Simulation summary

| Crystal | Case | Functional | Remark | IR intensity loss per cell (equivalent single line of the same peak height) [km/mol] |
|---|---|---|---|---|
| amorphous SiO<sub>2</sub> surface model (OH coverage = 4.1 nm⁻²) | loss peak (mostly the O-H stretch of OH bonded to Si; the higher in wavenumber of 2 such) in the infrared difference spectrum (after less before, reacting groups only, field normal to the surface, 20 cm-1 line width) of the step O-H* + Si(nPr)Cl3 → O-Si(nPr)Cl2* + HCl, 1.5 nm² surface cell | r2SCAN+rVV10 | not checked against measurements; one small patch, and a learned potential made the glass; the product may have lower forms | 60 |